{"compound": "Ba3As2O8", "space_group": "R-3m", "method": "r²SCAN", "minimum optical phonon frequency ω_min at the Γ point (imaginary modes negative) [cm^-1]": 49.62, "⟨ε∞⟩": 3.288, "directionally averaged long-wavelength refractive index": 1.813, "birefringence (ne − no)": 0.017}
{"compound": "Pt2CuB", "space_group": "P-3m1", "method": "HSE06", "minimum optical phonon frequency ω_min at the Γ point (imaginary modes negative) [cm^-1]": 118.8}
{"compound": "TiSe2", "space_group": "Pbcn", "system": "-0.8% biaxial strain in the (001) plane", "method": "PET-OMAD-S (machine-learned potential)", "minimum optical phonon frequency ω_min at the Γ point (imaginary modes negative) [cm^-1]": 67.95}
{"compound": "La3Au3SbP2H3", "space_group": "R3", "method": "vdW-DF2", "minimum optical phonon frequency ω_min at the Γ point (imaginary modes negative) [cm^-1]": 34.90}
{"compound": "Cd4Zn3S5Te2", "space_group": "R3m", "system": "(0001) plane strained biaxially by +1%", "method": "r²SCAN", "minimum optical phonon frequency ω_min at the Γ point (imaginary modes negative) [cm^-1]": 18.30}
{"compound": "CaMgPH", "space_group": "R-3m", "system": "(11-20) plane strained biaxially by -1%", "method": "r²SCAN", "minimum optical phonon frequency ω_min at the Γ point (imaginary modes negative) [cm^-1]": 126.9}
{"compound": "BaCF", "space_group": "C2/m", "method": "r2SCAN+D3(BJ)-ATM", "minimum optical phonon frequency ω_min at the Γ point (imaginary modes negative) [cm^-1]": 57.13, "⟨ε∞⟩": 2.801, "directionally averaged long-wavelength refractive index": 1.673}
{"compound": "In3AsS3", "space_group": "Cm", "system": "under uniaxial strain of +1.5% in the [001] direction", "method": "PBEsol", "minimum optical phonon frequency ω_min at the Γ point (imaginary modes negative) [cm^-1]": 27.03}
{"compound": "Zr3ScV4Ge4", "space_group": "I4mm", "method": "PET-MAD-S 1.6 (machine-learned potential)", "minimum optical phonon frequency ω_min at the Γ point (imaginary modes negative) [cm^-1]": 105.0}
{"compound": "CaZn2PBr3", "space_group": "Pm", "method": "PET-OMAD-S+D3(BJ) (machine-learned potential)", "minimum optical phonon frequency ω_min at the Γ point (imaginary modes negative) [cm^-1]": 47.97}
{"compound": "aluminum monosulfide", "space_group": "Fmm2", "method": "rVV10", "minimum optical phonon frequency ω_min at the Γ point (imaginary modes negative) [cm^-1]": 84.75}
{"compound": "LiO2Cl", "space_group": "Cmcm", "method": "LDA", "remark": "doubtful: it relaxed to a cell whose proportions differ from the given one's by over 8%", "minimum optical phonon frequency ω_min at the Γ point (imaginary modes negative) [cm^-1]": 58.28}
{"compound": "GeSi5C5Sn", "space_group": "P3m1", "system": "at 10 GPa", "method": "r²SCAN", "minimum optical phonon frequency ω_min at the Γ point (imaginary modes negative) [cm^-1]": 72.53}
{"compound": "barium zirconate", "space_group": "Cmmm", "method": "r²SCAN", "minimum optical phonon frequency ω_min at the Γ point (imaginary modes negative) [cm^-1]": 65.06}
{"compound": "ZrPtZn", "space_group": "P-62m", "system": "using the ZrPtAl cell parameters", "method": "r²SCAN", "remark": "doubtful: it relaxed to a cell whose proportions differ from the given one's by over 8%", "minimum optical phonon frequency ω_min at the Γ point (imaginary modes negative) [cm^-1]": 78.07}
{"compound": "SrAlO3", "space_group": "Pm-3m", "system": "sheared by +4.5% between the [110] and [001] axes", "method": "CHGNet 0.3.0 (machine-learned potential)", "minimum optical phonon frequency ω_min at the Γ point (imaginary modes negative) [cm^-1]": 155.5}
{"compound": "TaRh", "space_group": "P4/mmm", "method": "r²SCAN", "minimum optical phonon frequency ω_min at the Γ point (imaginary modes negative) [cm^-1]": 137.5}
{"compound": "Ag2CuAl3", "space_group": "Pm", "method": "EAM (force field)", "remark": "doubtful: it relaxed to a cell whose proportions differ from the given one's by over 8%", "minimum optical phonon frequency ω_min at the Γ point (imaginary modes negative) [cm^-1]": 75.80}
{"compound": "HfSn2O6", "space_group": "P-31m", "system": "+2.4% uniaxial strain along [0001], other dimensions held", "method": "LDA", "minimum optical phonon frequency ω_min at the Γ point (imaginary modes negative) [cm^-1]": 88.13}
{"compound": "CsRb2MgBr5", "space_group": "Immm", "system": "(100) plane strained biaxially by -1.5%", "method": "PBEsol", "minimum optical phonon frequency ω_min at the Γ point (imaginary modes negative) [cm^-1]": 34.74, "⟨ε∞⟩": 2.928, "directionally averaged long-wavelength refractive index": 1.711}
{"compound": "Hf3Mo", "space_group": "Immm", "system": "on the lattice of Ti3Mo", "method": "PBEsol", "minimum optical phonon frequency ω_min at the Γ point (imaginary modes negative) [cm^-1]": 49.65}
{"compound": "Li5Pt", "space_group": "P4/mmm", "method": "WC", "minimum optical phonon frequency ω_min at the Γ point (imaginary modes negative) [cm^-1]": 111.8}
{"compound": "NaLiZrSe3", "space_group": "C2/m", "system": "(001) plane strained biaxially by -1.6%", "method": "PBEsol", "minimum optical phonon frequency ω_min at the Γ point (imaginary modes negative) [cm^-1]": 57.25}
{"compound": "HfZr2C3", "space_group": "P3m1", "system": "-0.8% biaxial strain in the (0001) plane", "method": "PBEsol", "minimum optical phonon frequency ω_min at the Γ point (imaginary modes negative) [cm^-1]": 64.73}
{"compound": "gallium trichloride", "space_group": "P-1", "system": "under 1.5 GPa", "method": "r2SCAN+D3(BJ)", "minimum optical phonon frequency ω_min at the Γ point (imaginary modes negative) [cm^-1]": 54.37}
{"compound": "In5NP2As2", "space_group": "R3m", "system": "under 3 GPa", "method": "r²SCAN", "minimum optical phonon frequency ω_min at the Γ point (imaginary modes negative) [cm^-1]": 30.53}
{"compound": "Hf2InN", "space_group": "P6_3/mmc", "system": "under biaxial strain of +3% in the (11-20) plane, other dimensions fixed", "method": "PBEsol", "minimum optical phonon frequency ω_min at the Γ point (imaginary modes negative) [cm^-1]": 44.15}
{"compound": "La2SbO2", "space_group": "I4/mmm", "method": "PBEsol", "minimum optical phonon frequency ω_min at the Γ point (imaginary modes negative) [cm^-1]": 73.87}
{"compound": "ottemannite (tin sesquisulfide)", "system": "under uniaxial strain of +0.5% in the [010] direction", "method": "PBEsol", "minimum optical phonon frequency ω_min at the Γ point (imaginary modes negative) [cm^-1]": 32.18}
{"compound": "ZnPt5P", "space_group": "P4/mmm", "method": "PET-OMat-S (machine-learned potential)", "minimum optical phonon frequency ω_min at the Γ point (imaginary modes negative) [cm^-1]": 53.24}
{"compound": "wurtzite AlN", "space_group": "P63mc", "system": "+2.25% shear strain between [0001] and [11-20]", "method": "PBEsol", "minimum optical phonon frequency ω_min at the Γ point (imaginary modes negative) [cm^-1]": 235.2, "⟨ε∞⟩": 4.567, "directionally averaged long-wavelength refractive index": 2.137, "expt.": "unstrained AlN (P63mc): electronic permittivity = 4.6; unstrained AlN (wurtzite, P63mc): refractive index = 2.2 (300 K)"}
{"compound": "In4Ga3P7", "space_group": "R3m", "method": "PBEsol", "minimum optical phonon frequency ω_min at the Γ point (imaginary modes negative) [cm^-1]": 33.18}